| Formula | Space group | Functional | Result | measured |
|---|---|---|---|---|
| BaLaPd₂ | #59 | r²SCAN | ρ 7.16 g cm⁻³; decomposition energy (negative if stable) 9 meV/atom; atomization energy per atom 4.25 eV atom⁻¹; DOS at the Fermi level 0.72 per eV per atom | - |
| LaBiS | #129 | r2SCAN+rVV10 | ρ 7.59 g cm⁻³; decomposition energy (negative if stable) -26 meV/atom; atomization energy per atom 5.02 eV atom⁻¹; DOS at the Fermi level 0.11 per eV per atom | - |
| LaBi₇Sc₇SbO₂₄ | #146 | r²SCAN | ρ 7.24 g cm⁻³; decomposition energy (negative if stable) 76 meV/atom; atomization energy per atom 5.48 eV atom⁻¹ | - |
| HgInGaSnP₄ | #82 | r2SCAN+rVV10 | ρ 5.47 g cm⁻³; decomposition energy (negative if stable) 31 meV/atom; atomization energy per atom 3.22 eV atom⁻¹ | - |
| Bi₃Ga₅O₁₂ | #15 | r2SCAN+rVV10 | ρ 7.69 g cm⁻³; decomposition energy (negative if stable) 130 meV/atom; atomization energy per atom 4.58 eV atom⁻¹ | - |
| WNiP | #189 | LDA | ρ 12.81 g cm⁻³; decomposition energy (negative if stable) -3 meV/atom; DOS at the Fermi level 0.75 per eV per atom | - |
| Ce6Cu2ZrO16 | Fddd | r2SCAN+U | ρ 6.83 g cm⁻³; decomposition energy (negative if stable) 77 meV/atom | - |
| Mg4Rh6CuAs6 | Im-3m | r²SCAN | ρ 7.57 g cm⁻³; decomposition energy (negative if stable) 47 meV/atom; atomization energy per atom 4.18 eV atom⁻¹; DOS at the Fermi level 0.34 per eV per atom | - |
| Sr₃AlSb₃ | #64 | r2SCAN+rVV10 | ρ 4.56 g cm⁻³; decomposition energy (negative if stable) -25 meV/atom; atomization energy per atom 3.64 eV atom⁻¹ | density 4.68 g/cm³ (orthorhombic, directly measured density) |
| SrLa₁₅Ni₈O₃₂ | #1 | r2SCAN+U | ρ 6.90 g cm⁻³; decomposition energy (negative if stable) 6 meV/atom | - |
| Ag3Mg2O2(AsO4) | Cm | r²SCAN | ρ 5.29 g cm⁻³; decomposition energy (negative if stable) 135 meV/atom; atomization energy per atom 4.08 eV atom⁻¹ | - |
| Ag₆Al₈S₁₅ | #196 | r2SCAN+rVV10 | ρ 3.25 g cm⁻³; decomposition energy (negative if stable) 156 meV/atom; atomization energy per atom 4.09 eV atom⁻¹ | - |